Computed values

According to DFT-PBEsol, B2 BeNi has a V/N of 8.6 Å³/atom. At the DFT-r2SCAN level, the (110) facet of Al2CuMn in P4/mmm, no. 123 (4.0 Å film) shows a magnetic moment per atom of 0.89 μ_B/atom. At the DFT-PBEsol level, a N-for-C substitution (NC) (4-fold site) in rhombohedral Al4C3 (under -1.5% of biaxial strain in the (0001) plane, 1 in 12) (remark: doubtful) shows a M_tot per cell of 0.120 Bohr magnetons and a maximum site-projected spin moment of 0.005 Bohr magnetons. According to DFT (LDA), the (111) facet of β-F2Pb (3.4 Å film) (remark: doubtful: it includes the strain energy of another functional's geometry) has a surface energy γ of 0.47 J/m2. At the DFT-r2SCAN level, BaTe2O6 in Cmcm shows an ε∞ (isotropic average) of 4.156 and a direction-averaged n(0) of 2.039. According to DFT-PBE, PbCl2-type BaCl2 has an E_f of -2.60 eV per atom. Experiment gives it a formation enthalpy of -2.966 eV/atom (α, 298.15 K, solution calorimetry). At the DFT-PBE level, ordered ZrSn0.5Ge0.5SiN4 in Pm, no. 6 (remark: doubtful: the cell and its end members may not have kept one structure) shows a ΔH_mix relative to Sn3GeSi2N8 (Pm) and Zr3GeSi2N8 (Pm) of -7.603 meV/atom. At the DFT-PBEsol level, an As-for-Se substitution (AsSe) in Ag2Se in P2_12_12_1, no. 19 (1 in 8) shows a substitution energy of 0.89 eV.